Calculated properties

At the r2SCAN+DMFT at 600 K with a fixed double counting, paramagnetic level, MoMn2B4 in Immm shows a DMFT bandgap Eg in the PM phase of 0.0 eV, a maximum DMFT instantaneous local moment √⟨m_z²⟩ of 2.26 Bohr magnetons and a DMFT persistent local moment of 1.33 Bohr magnetons.
At the PBEsol+DMFT at 600 K with a fixed double counting, paramagnetic level, Ti4N in Cmmm shows a DMFT bandgap Eg in the PM phase of 0.0 eV, a DMFT mass enhancement of 1.20, a coefficient of the T-linear electronic heat capacity per formula unit in DMFT of 8.4 mJ/(mol K²), a maximum DMFT instantaneous local moment √⟨m_z²⟩ of 1.62 Bohr magnetons and a largest long-lived local moment of the paramagnet along a single axis from dynamical mean-field theory of 0.14 Bohr magnetons.
At the PBEsol+DMFT at 600 K with a fixed double counting, paramagnetic level, Zr5NiSb3 in P63/mcm shows a DMFT bandgap Eg in the PM phase of 0.0 eV, a DMFT mass enhancement of 1.04, a coefficient of the T-linear electronic heat capacity per formula unit in DMFT of 18.2 mJ/(mol K²), an instantaneous local moment (DFT+DMFT) of 1.063 Bohr magnetons and a DMFT persistent local moment of 0.07 Bohr magnetons.
At the PBEsol+DMFT at 600 K with a fixed double counting, paramagnetic level, Mn2VGa in Fm-3m shows a DMFT bandgap Eg in the PM phase of 0.0 eV, a DMFT mass enhancement of 3.26, a coefficient of the T-linear electronic heat capacity per formula unit in DMFT of 44.9 mJ/(mol K²), a maximum DMFT instantaneous local moment √⟨m_z²⟩ of 2.61 Bohr magnetons and a largest long-lived local moment of the paramagnet along a single axis from dynamical mean-field theory of 1.69 Bohr magnetons.
According to r2SCAN+DMFT at 600 K with U = 7 eV, paramagnetic, MgNiGe2O6 in C2/c (u: 7.0, double counting: following, bands: r2scan, kelvin: 600) has a DMFT bandgap Eg in the PM phase of 3.7 eV, a largest long-lived local moment of the paramagnet along a single axis from dynamical mean-field theory of 1.86 Bohr magnetons and a maximum DMFT instantaneous local moment √⟨m_z²⟩ of 1.89 Bohr magnetons.
At the PBEsol+DMFT at 600 K with a fixed double counting, paramagnetic level, CoNi6Al in P4/mmm shows a DMFT bandgap Eg in the PM phase of 0.0 eV, a DMFT mass enhancement of 2.37, a coefficient of the T-linear electronic heat capacity per formula unit in DMFT of 111.3 mJ/(mol K²), a maximum DMFT instantaneous local moment √⟨m_z²⟩ of 1.76 Bohr magnetons and a largest long-lived local moment of the paramagnet along a single axis from dynamical mean-field theory of 1.31 Bohr magnetons.
At the r2SCAN+DMFT at 600 K with a fixed double counting, paramagnetic level, VCo in Pm-3m shows a DMFT bandgap Eg in the PM phase of 0.0 eV, a maximum DMFT instantaneous local moment √⟨m_z²⟩ of 1.93 Bohr magnetons and a largest long-lived local moment of the paramagnet along a single axis from dynamical mean-field theory of 0.67 Bohr magnetons.
At the PBEsol+DMFT at 600 K with a fixed double counting, paramagnetic level, PrCoSi in P4/nmm (remark: 4f levels left out; 4f moments left out) shows a DMFT bandgap Eg in the PM phase of 0.0 eV, a DMFT mass enhancement of 1.59, a coefficient of the T-linear electronic heat capacity per formula unit in DMFT of 11.0 mJ/(mol K²), a maximum DMFT instantaneous local moment √⟨m_z²⟩ of 1.42 Bohr magnetons and a largest long-lived local moment of the paramagnet along a single axis from dynamical mean-field theory of 0.32 Bohr magnetons.